First-principles data

- ordered Si₁.₅Ge₀.₅C (P3m1): GGA-PBEsol formation enthalpy 0.17 eV per atom
- ordered Sn₀.₅Ge₀.₅O, two-dimensional structure, +1.2% uniaxial strain along a shortest lattice vector: r²SCAN E_vac − E_VBM 5.72 eV